Simulation summary

compound	symmetry	system	theory	surface energy σ [J/m^2]
antiperovskite TlTi3C(310) surface	-	-	DFT-r2SCAN	2.2
SrCa(O2)2	C2	(10-1) surface	DFT-r2SCAN	0.5
P4S10	P-1	(010) surface	r2SCAN+D4	0.1
orthorhombic AlMgH5(101) surface	C2221	-	DFT-r2SCAN	0.5
hafnon (HfSiO4)	-	(310) slab	DFT-r2SCAN	1.4
hexagonal CrN2(10-10) surface	P63/mmc	spin polarization neglected	DFT-r2SCAN	3.1
MnAl2Si	P63/mmc	(11-20) surface	DFT-r2SCAN	1.4
orthorhombic MnYCsSe3(011) surface	Cmcm	-	DFT-r2SCAN	0.4